Simulation summary

Formula; Space group; Functional; Total magnetic moment per atom [μB per atom]
Sn₂Ni₃Ti₂; R3m, no. 160; PBE; 0.00
CaKSb; Pnma, no. 62; PBE; 0.00
TlC8F; P3; r2SCAN+rVV10; 0.00
Be₂RbF₅; P321, no. 150; r2SCAN+rVV10; 0.00
SnCoF₇; Cmcm, no. 63; r²SCAN; 0.00
RbLuW2O8; P4/nnc; HSE06; 0.00
Os₄W₃Ta₂; I4/mmm, no. 139; r²SCAN; 0.00
Cu2O(SeO4); C2/c; r²SCAN; 0.00